Simulation summary

Calculations on N on Se's site in rhombohedral Bi2Se3 (space group R-3m) (on the 6c site with 3 Bi neighbours at a mean 2.85 Å) with HSE06 yield a distance from the N atom to its nearest neighbour, Se (charge +5) of 1.70 Å, a displacement of the N atom from the lattice site (charge +5) of 0.80 Å, a distance from the N atom to its nearest neighbour, Bi (charge -1) of 2.22 Å and a displacement of the N atom from the lattice site (charge -1) of 0.74 Å.